When zirconium(IV) oxide [Pca2$_{1}$] is calculated with r2SCAN (remark: doubtful: it includes the strain energy of another functional's geometry), the heat of formation is -3.78 eV atom⁻¹. Measurements on ZrO2 (baddeleyite, P21/c) find a formation enthalpy of -262.7 kcal/mol. We ran optB86b-vdW on an ultrathin sheet of MoSeTe [C2/m] (1L) (remark: doubtful: it includes the strain energy of another functional's geometry) and found that its heat of formation is -0.37 eV atom⁻¹. We ran PET-OMat-S (machine-learned potential) on ordered InP$_{0.5}$Sb$_{0.5}$ [P3m1] and found that its heat of formation is -0.11 eV atom⁻¹. We ran LDA on nickel orthotitanate [Fd$\bar{3}$m] (remark: doubtful: it includes the strain energy of another functional's geometry) and found that its heat of formation is -1.88 eV atom⁻¹. We ran PBE on Ru$_{2}$ScTa [Fm$\bar{3}$m] (remark: doubtful: it includes the strain energy of another functional's geometry) and found that its heat of formation is -0.59 eV atom⁻¹. We ran PBEsol on Sc4AlN5 [C2/m] (remark: doubtful: it includes the strain energy of another functional's geometry) and found that its heat of formation is -1.88 eV atom⁻¹. When ordered Sr$_{0.5}$Ca$_{1.5}$ZnN$_{2}$ [Amm2] is calculated with r2SCAN (remark: doubtful: it includes the strain energy of another functional's geometry), the heat of formation is -0.83 eV atom⁻¹. When TiTaSi4 [C2/m] is calculated with PBEsol, the heat of formation is -0.51 eV atom⁻¹. When tetragonal silicon(IV) sulfide is calculated with PBE (remark: doubtful: it includes the strain energy of another functional's geometry), the heat of formation is -0.63 eV atom⁻¹. Measurements on SiS2 (Ibam) find a formation enthalpy of -250.6 kJ/mol, or -0.8658 eV/atom (298 K). We ran rev-vdW-DF2 on orthorhombic GeS [Pnma] and found that its heat of formation is -0.40 eV atom⁻¹. In the lab, it shows a formation enthalpy of -69 kJ/mol (298 K). When Hf$_{3}$MoN$_{6}$W$_{2}$ [P3] is calculated with PBE, the heat of formation is -1.03 eV atom⁻¹. When a sheet of InGa3Se4 [Cm] (1 layer) is calculated with PBE+D3(BJ), the heat of formation is -0.46 eV atom⁻¹.